formula	case	theory	remark	standard Gibbs energy change at 25 °C [kJ mol⁻¹]
aqueous conversion of [Ni(C6H5O3)(H2O)4]⁺ (octahedral, triplet, ligand bound by 1 carbonyl O and 1 phenolic O) to [Ni(C6H5O3)(H2O)3]⁺ (square pyramidal, triplet, ligand bound by 1 carbonyl O and 1 phenolic O)	balanced by liquid water; ligand, in any protonation state: maltolate	ωB97M-V/SMD//B3LYP-D4 with no outer waters	not checked against measurements	20.5
aqueous conversion of [Cu(C2H3O2)(H2O)5]⁺ (octahedral, doublet, ligand bound by 1 carboxyl O) to [Cu(C2H3O2)(H2O)4]⁺ (square pyramidal, doublet, ligand bound by 1 carboxyl O)	balanced by liquid water; ligand, in any protonation state: acetate	PBE0-D3(BJ)/SMD//B3LYP-D4 with no outer waters	not checked against measurements	-2.8
aqueous conversion of [Cd(C6H5N3)(H2O)5]²⁺ (octahedral, singlet, ligand bound by 1 ring N, protonated at ring N) to [Cd(C6H5N3)(H2O)4]²⁺ (trigonal bipyramidal, singlet, ligand bound by 1 ring N, protonated at ring N)	balanced by liquid water; ligand, in any protonation state: benzotriazole	LC-ωPBE-D3(BJ)/SMD//B3LYP-D4 with no outer waters	not checked against measurements	6.8
aqueous conversion of [Co(HO2)(OH)(H2O)4] (octahedral, quartet, ligand bound by 1 O, protonated at O) to [Co(H2O2)(OH)2(H2O)2] (trigonal bipyramidal, quartet, ligand bound by 1 OH, protonated at O and coordinated O)	balanced by liquid water; ligand, in any protonation state: peroxide	LC-ωPBE-D3(BJ)/SMD//B3LYP-D4 with no outer waters	not checked against measurements	-4.4